Calculated properties

Task: estimate the LDA result for orthorhombic Rb2PdClF2Br (#38) (remark: doubtful: it includes the strain energy of another functional's geometry).
Answer: energy of mixing from Rb2PdF3Br and Rb2PdCl3Br in the Amm2 structure 10.02 meV/atom